{"formula": "LaRhAsO", "sg": "P4/nmm, no. 129", "xc": "HISS+SOC", "D(E) averaged from about 0.2 eV below to about 0.2 eV above E_F [states/eV per atom]": 0.357}
{"formula": "Sn2Si2CGe3", "sg": "Amm2, no. 38", "case": "-1.5% uniaxial strain along [001]", "xc": "v2-sregTM", "remark": "doubtful: the k-mesh, or the interpolation on it, may be too coarse", "D(E) averaged from about 0.2 eV below to about 0.2 eV above E_F [states/eV per atom]": 0.130}
{"formula": "NbPt3", "sg": "P63/mmc, no. 194", "case": "on the lattice of NbIr3", "xc": "r2SCAN", "D(E) averaged from about 0.2 eV below to about 0.2 eV above E_F [states/eV per atom]": 0.592}
{"formula": "InAl3N2As2", "sg": "P3m1, no. 156", "xc": "SCAN", "D(E) averaged from about 0.2 eV below to about 0.2 eV above E_F [states/eV per atom]": 0.075}
{"formula": "V5Pb", "sg": "Cmmm, no. 65", "xc": "r²SCAN+rVV10", "D(E) averaged from about 0.2 eV below to about 0.2 eV above E_F [states/eV per atom]": 0.849}
{"formula": "LaPtSn2Si", "sg": "I4mm, no. 107", "xc": "PBEsol", "D(E) averaged from about 0.2 eV below to about 0.2 eV above E_F [states/eV per atom]": 0.305}
{"formula": "Pd3Sn", "sg": "I4/mmm", "xc": "HSE06", "D(E) averaged from about 0.2 eV below to about 0.2 eV above E_F [states/eV per atom]": 0.266, "mean carrier speed at the Fermi energy [10⁵ m/s]": 10.25}
{"formula": "Sr2Ag3", "sg": "Immm, no. 71", "xc": "optB86b-vdW", "D(E) averaged from about 0.2 eV below to about 0.2 eV above E_F [states/eV per atom]": 0.506}